Calculated properties

V_O–H pair near the SiO₂/GaN heterointerface on the polar faces, interface 2 between GaN (N face, (0001̄)) and amorphous SiO₂, 1.4 Å into the SiO₂ by hybrid DFT (HSE06) (remark: one site in one model; shallow levels aren't counted; the passivant doesn't stay bonded at the defect; a nearby site is lower; a lower state of another sort isn't counted; includes a wider rearrangement of the stack) => thermodynamically stable charge state for EF at the GaN valence band maximum 3 e, equilibrium charge state with EF at the conduction band edge of GaN 1 e
Al₂O₃/GaN(0001) interface with a nearby nitrogen vacancy, 6.2 Å deep in GaN, interface 2, N-face (0001̄) GaN/Al₂O₃ by hybrid DFT (HSE06) (remark: one site in one model; shallow levels aren't counted) => thermodynamically stable charge state for EF at the GaN valence band maximum 3 e, equilibrium charge state with EF at the conduction band edge of GaN -1 e